DFT results

Si–O bond cleavage in Si(OH)3-OSiH3 (SiO2 cluster model) by HO2⁻ in aqueous solution with the anion's O–O bond left intact, 3 extra explicit H2O, [etchant] = 1 M, associative pathway by r2SCAN-D4/SMD//B3LYP-D4 (remark: this method missed its lab check; the change with temperature is unreliable) -> log10 of the Eyring rate constant per bond (s⁻¹) at 80 °C and 1 M etchant 3.2
HBr adsorbed on amorphous SiO2 with 4.1 OH per nm², coverage 0.69 per nm², intact by r2SCAN+rVV10 (remark: this method missed its lab check; one small patch, and a learned potential made the glass; the surface is metastable, as it has a lower form) -> electronic adsorption energy ΔE_ads, exothermic negative -0.49 eV
monoanion [Y(OH)4(H2O)2]⁻ in water solution, S = 0 state in an octahedral environment by ωB97M-V/SMD//B3LYP-D4 with 12 explicit outer waters -> average net IAO charge on all outer waters combined -0.50 e
bare Ru(0001), RuO4 adsorbed on a full inhibitor layer of butanal (bound by butanal → C4H7O* + ½ H2; 3.8 per nm²), 1.57 nm² cell by optB88-vdW//r2SCAN+rVV10 (remark: not checked against measurements; it binds more strongly between the inhibitors; the adsorbed precursor is ionized, so this holds only at about one per cell) -> E_ads of the molecule (negative = bound) -1.09 eV
the gas-phase reaction Ti(vinyl)(OMe)3 → Ti(OMe)3 + vinyl by a collision-limit estimate on ωB97M-V//PBE0-D3(BJ) (remark: not checked against measurements) -> upper bound on log10(k∞/s⁻¹) at 200 °C -8.3, upper bound on log10(k∞/s⁻¹) at 300 °C -3.2, upper bound on log10(k∞/s⁻¹) at 400 °C 0.3
near-interface oxygen vacancy in a-Al2O3/a-In3GaZn2O8, 0.4 Å from interface 1 in a-Al2O3, coordinated by 3 Al by HSE06 (remark: one site in one model; one charge is only metastable; this method missed its lab check; includes rebonding) -> vertical defect level above the valence band edge of amorphous In3GaZn2O8, charge state 0 to +1 0.97 eV, Franck-Condon shift in the final state of the 0 → +1 charge transition 1.85 eV, mass-weighted structural difference between the equilibrium geometries in charge states +1 and 0 7.1 amu^½ Å
zinc-blende SiC, N interstitial, 3C polytype, charge +2, spin 1/2, about C2v symmetry, nucleus: C with 4 Si at 1.83 to 1.90 Å, 2.72 Å from the atom with the most spin, mean of 4 alike by r2SCAN on HSE06 geometries (remark: in a test radical the isotropic part was over 25% off the all-electron value) -> A_iso(¹³C) 8.78 MHz, dipolar part of the ¹³C hyperfine interaction, (A∥ − A_iso)/2 2.43 MHz
oxidation of the Si–Ge bond in SiH2(GeH3)-GeH3 (a cluster model of SiGe) by aqueous H2O2 in the presence of HCl, concerted oxidation pathway, 3 extra explicit waters, 1 mol L⁻¹ pre-associated etchant by PBE0-D3(BJ)/SMD//B3LYP-D4 (remark: this method missed its lab check) -> relative Gibbs energy of the pre-reactive complex (25 °C, separated reactants as zero) 29.1 kJ/mol, Gibbs energy of the transition state relative to the separated reactants (Si-O forms, Ge-O forms, Si-Ge breaks, O-O breaks and H transfer, 25 °C) 121.9 kJ/mol, ΔG of the product complex vs. separated reactants (25 °C) -380.2 kJ/mol
hexagonal GaN, Na substitutional on Ga, charge -1, spin 1/2, about Cs symmetry, nucleus: Ga with 4 N at 1.93 to 1.95 Å, 1.95 Å from the atom with the most spin by HSE06 (remark: the isotropic part lacks core polarization) -> ⁶⁹Ga A-tensor eigenvalue of least magnitude -86.4 MHz, ⁶⁹Ga A-tensor eigenvalue of intermediate magnitude -91.9 MHz, ⁶⁹Ga principal hyperfine coupling constant (largest in magnitude) -95.8 MHz
In-Zn-O in the amorphous phase (In:Zn at. ratio 1:2), O atom (bonded to 1 In and 3 Zn; 3.81 Å from the defect) at interstitial H (charge +1; as a hydroxyl; nearest metals Zn at 2.5 Å, Zn at 2.6 Å, In at 2.6 Å, In at 2.6 Å and Zn at 2.8 Å) by HSE06 on r2SCAN geometries (remark: such values missed their lab check; a learned potential made the glass) -> oxygen-17 quadrupolar coupling C_Q -1.92 MHz
gaseous TeHEt, name: ethylhydridotellurium by r2SCAN-D4//ωB97X-D3(BJ) (remark: not checked against measurements) -> ionisation energy (vertical) 8.16 eV, ionization energy (adiabatic) 8.13 eV, adiabatic electron affinity EA_ad (anion fragments into a weakly bound complex) 0.19 eV, VDE (anion optimizes to a loose complex of fragments) 2.10 eV
reaction MoH2(EtCp)2* + O* → MoH2(EtCp)* + cyclo[C(CH2CH3)(O)CHCHCHCH]* on Mo(110) by optB88-vdW//rev-vdW-DF2 (remark: this method puts whole depositions too far uphill) -> energy of reaction with all species adsorbed separately 1.10 eV
NiI2(ads) → NiI(ads) + I(ads) on NiAl(110) with mixed Al/Ni termination by rev-vdW-DF2 (remark: this method missed its lab check) -> intrinsic activation energy of the surface step, from the adsorbed reactant 0.41 eV
In-Ga-O in the amorphous phase (In:Ga at. ratio 1:1), In atom (bonded to 5 O; to 6 O without the defect; 2.72 Å from the defect) at interstitial H (charge +1; as a hydroxyl; nearest metals In at 2.7 Å, In at 2.7 Å, In at 2.7 Å, Ga at 3.0 Å and In at 3.3 Å) by r²SCAN (remark: such values missed their lab check, which had only other elements; a learned potential made the glass) -> indium-115 quadrupolar coupling C_Q 313 MHz, electric field gradient asymmetry parameter 0.59
gas-phase dissociation SiCl(OEt) → Si(OEt) + Cl by r2SCAN-D4//ωB97X-D3(BJ) (remark: not checked against measurements) -> bond dissociation energy (BDE) at 0 K 4.62 eV
the gas-phase reaction SiMe3(nPr) → SiMe3 + nPr by a collision-limit estimate on CCSD(T)//PBE0-D3(BJ) (remark: not checked against measurements) -> upper bound on log10(k∞/s⁻¹) at 200 °C -21.0, upper bound on log10(k∞/s⁻¹) at 300 °C -13.8, upper bound on log10(k∞/s⁻¹) at 400 °C -8.8